Simulation summary

With r2SCAN+rVV10, we obtain for a (011̄1)-oriented surface of EuGe2-type CaSi₂ (No. 164) a work function of 4.00 eV.
With BEEF-vdW, on RPBE's structures, we obtain for a (101̄4)-oriented surface of L11 AgSbTe₂ an adsorption energy of O by BEEF-vdW of 1.36 eV.